First-principles data

crystal	space group	system	method	work function [eV]
(001)-oriented Cd2Hg surface	I4/mmm	8.7 Å thick	TASK	3.47
(11-20)-oriented NiAs-type IrSb surface	-	6.0 Å thick	r2SCAN+SOC	4.89